Simulation summary

Crystal, Symmetry, Case, Method, Remark, Result
YAG (Y3Al5O12), Ia-3d, Ta on Y's site, r²SCAN, the spin is unsure, "m_loc(Ta), q = -1, PAW-sphere projection 0.85 Bohr magnetons"
h-boron nitride, #194, Ta_{B}, r²SCAN+rVV10, the spin is unsure, "m_loc(Ta), q = 0, PAW-sphere projection 0.98 Bohr magnetons; m_loc(Ta), q = -1, PAW-sphere projection 0.47 Bohr magnetons"